DFT results

| Formula | Space group | Case | Functional | Remark | Result |
|---|---|---|---|---|---|
| CrGa4Ge | I4/mcm | - | r²SCAN | - | energy of formation 0.07 eV per atom |
| CuGa3O6 | No. 10 | - | r²SCAN | the magnetic order is undecided | largest atomic moment 1.00 μB; magnetisation 0.06 T; size of the spin polarisation at Fermi level 19 % |
| RbAgFeF6 | No. 119 | - | r2SCAN+U | - | energy of formation -2.31 eV per atom |
| Ru2SiO7 | No. 17 | - | r2SCAN+rVV10 | - | density 5.08 g/cm³; energy above competing phases 33 meV/atom; cohesive energy 5.45 eV/atom; states at Fermi level 0.05 per eV per atom |
| Li2P4S11 | No. 5 | - | r²SCAN | - | net moment 0.00 μB per atom |
| GaTa3N6 | No. 11 | - | r²SCAN | - | volume 10.7 Å³ per atom |
| Y2MgMoO6 | No. 59 | - | r2SCAN+U | - | theoretical least direct gap 1.45 eV |
| SmCrCoSi2 | No. 129 | double counting: fixed, bands: r2scan, kelvin: 600 | r2SCAN+DMFT at 600 K with a fixed double counting, paramagnetic | 4f levels left out; 4f moments left out | paramagnet's gap by DMFT 0.0 eV; lasting local moment by DMFT 1.15 μB |
| KAl2TaO6 | Pna21 | no spin | r²SCAN | - | energy of formation -3.05 eV per atom |
| ReMn | No. 26 | - | r²SCAN | - | theoretical band gap 0.00 eV |
| CoAuS2 | No. 166 | - | r²SCAN | - | shear modulus 49 GPa; Young's modulus 128 GPa |
| Be3Al2C3 | No. 15 | no spin | r2SCAN+rVV10 | - | energy of formation -0.17 eV per atom |
| Na2CdTe2 | No. 72 | - | r2SCAN+rVV10 | - | volume 30.7 Å³ per atom |
| LaGaO2 | P21 | no spin | r²SCAN | - | energy of formation -2.62 eV per atom |
| Hf2TaFe8Al | No. 115 | - | revTPSS | - | net moment 1.09 μB per atom |
| MgFeGe | No. 129 | - | r²SCAN | - | net moment 0.84 μB per atom |
| YFeScCrN4 | No. 65 | - | r²SCAN | - | density 5.73 g/cm³; energy above competing phases 52 meV/atom; states at Fermi level 0.07 per eV per atom |
| PdGa2O5 | C2/m | - | r²SCAN | - | energy of formation -1.46 eV per atom |
| ScRh3Ge | No. 129 | - | r²SCAN | the magnetic order is undecided | net moment 0.00 μB per atom |
| SrYO2 | No. 2 | - | r²SCAN | - | volume 19.9 Å³ per atom |
| Li2Ti3VN6 | No. 12 | - | r²SCAN | - | density 4.49 g/cm³; energy above competing phases 37 meV/atom; cohesive energy 5.68 eV/atom; states at Fermi level 0.21 per eV per atom |
| Cu2Ge2Te3 | No. 145 | - | r2SCAN+rVV10 | - | volume 25.9 Å³ per atom |
| C26H26O2N10S14 | No. 2 | (01-1)-oriented surface | r2SCAN+rVV10 | - | surface energy 0.16 J/m² |
| Ba3WO6 | No. 225 | - | r²SCAN | - | energy of formation -2.83 eV per atom |
| LaPd6Si3 | No. 90 | - | r²SCAN | - | net moment 0.00 μB per atom |
| NiB2O4 | No. 15 | - | r2SCAN+U | - | volume 8.2 Å³ per atom |
| Mn2GaSb | No. 129 | - | r²SCAN | - | bulk modulus 19 GPa |
| MgCN2 | No. 166 | - | r2SCANh | - | volume 10.8 Å³ per atom |
| W2B | No. 140 | (103)-oriented surface | PBEsol | - | work function 4.74 eV |
| K4Fe3GaO8 | No. 9 | - | PBE0 | - | theoretical band gap 5.10 eV |
| Nd13Co18H24 | No. 123 | - | r²SCAN | 4f moments left out; the magnetic order is undecided | largest atomic moment 2.06 μB; magnetisation 0.52 T; size of the spin polarisation at Fermi level 45 %; lead of parallel spins over the best other order 0.0 meV per magnetic atom |
| BaZnTi2N4 | No. 190 | - | r²SCAN | - | net moment 0.00 μB per atom |